DFT results

| compound | system | functional | remark | binding energy Eb of the hafnium 4f7/2 level with respect to the vacuum level of the surface without adsorbates (calibrated to one measured line) [eV] |
|---|---|---|---|---|
| HfO2(001) (monoclinic, clean surface) | surface Hf atom (bonded to 6 O; 0.9 Å below the adsorbate-free surface's top heavy atom) beside intact adsorbed Ru(EtCp)2, coverage 0.95 per nm² | r2SCAN ΔSCF on r2SCAN+rVV10 geometries | its lab check passed, but had no case like this; the surface is metastable, as it has a lower form; partly dissociated, with a bond stretched by over 18%; its calibration, in a metal, may not carry over; a bond of the surface opens; less sure, as electrons probably drifted into a level that the hole pulls down; less sure for a transition metal in a compound | 21.97 |